Fm-3m BaO(100) on I41/a BaMoO4(001) was studied in r2SCAN+rVV10 with HSE06 band edges, where its VBM of BaO relative to BaMoO4 equals 2.40 eV and its CBM of BaO relative to BaMoO4 equals 0.103 eV.
Within r2SCAN+rVV10 with HSE06 band edges, Fm-3m Rb2O(100) on I4/mmm Sr4As2O(001) is found to have a VBM of Rb2O relative to Sr4As2O of -3.45 eV and a CBM of Rb2O relative to Sr4As2O of -2.45 eV.
P63mc AlN(10-10) on Pnma CaSc2O4(101) was studied in r2SCAN+rVV10 with HSE06 band edges, where its VBM of AlN relative to CaSc2O4 equals 1.58 eV and its CBM of AlN relative to CaSc2O4 equals 2.03 eV.
Within r2SCAN+rVV10 with HSE06 band edges, Immm Sr2PdO3(001) on P-3m1 Ac2O3(0001) is found to have a VBM of Sr2PdO3 relative to Ac2O3 of 0.175 eV and a CBM of Sr2PdO3 relative to Ac2O3 of -2.68 eV.